CrCu4In [F-43m, #216]; GAM; density of states within about 0.2 eV of the Fermi level: 0.444 states/eV per atom; spin polarisation near the Fermi level: -5.59 %; largest spin moment on one atom: 3.674 μB
MgTi2Cu3 [P4/mmm, #123], on the lattice of MgTi2Pd3; r2SCAN+D3(BJ); density of states within about 0.2 eV of the Fermi level: 0.721 states/eV per atom; spin polarisation near the Fermi level: 13.35 %; largest spin moment on one atom: 0.767 μB
GaSb3STe5 [R3m, #160], at 4 GPa; TASK; density of states within about 0.2 eV of the Fermi level: 0.093 states/eV per atom
Sr2RuGa [R3m, #160]; r²SCAN; density of states within about 0.2 eV of the Fermi level: 0.774 states/eV per atom; mean Fermi velocity: 3.961 10⁵ m/s
gamma titanium monoaluminide; AM05; density of states within about 0.2 eV of the Fermi level: 0.928 states/eV per atom; mean Fermi velocity: 3.623 10⁵ m/s
Nb2AuC [R3m]; r²SCAN; density of states within about 0.2 eV of the Fermi level: 0.662 states/eV per atom; mean Fermi velocity: 4.008 10⁵ m/s; Drude plasma energy (mean over directions): 4.843 eV; Drude plasma energy (in the basal plane): 5.031 eV; Drude plasma energy (along c): 4.443 eV; resistivity times mean free path, ρλ (mean over directions): 9.874 10⁻¹⁶ Ω m²
Au2HgGeTe4 [I-42m, #121]; AM05; density of states within about 0.2 eV of the Fermi level: 0.150 states/eV per atom
AuZnIn [F-43m, #216]; SCAN; density of states within about 0.2 eV of the Fermi level: 0.324 states/eV per atom; mean Fermi velocity: 13.00 10⁵ m/s
WMnFeAl [F-43m, #216], +2% biaxial strain in the (001) plane; GGA-PBEsol; density of states within about 0.2 eV of the Fermi level: 0.269 states/eV per atom; mean Fermi velocity: 2.126 10⁵ m/s; energy relative to the unstrained cell: 14.96 meV/atom; mean in-plane stress, positive in tension: 9.568 GPa
Sn2NbS3Se3 [P3m1, #156], at 2 GPa; LDA; density of states within about 0.2 eV of the Fermi level: 0.288 states/eV per atom
VCu3 [Pm-3m]; rSCAN; density of states within about 0.2 eV of the Fermi level: 0.478 states/eV per atom; mean Fermi velocity: 4.148 10⁵ m/s; spin polarisation near the Fermi level: -6.24 %; largest spin moment on one atom: 2.341 μB
Ir2PtNi [I-4m2, #119], +1.5% biaxial strain in the (001) plane; GGA-PBEsol; density of states within about 0.2 eV of the Fermi level: 1.195 states/eV per atom; mean Fermi velocity: 3.338 10⁵ m/s; energy relative to the unstrained cell: 9.159 meV/atom; mean in-plane stress, positive in tension: 6.937 GPa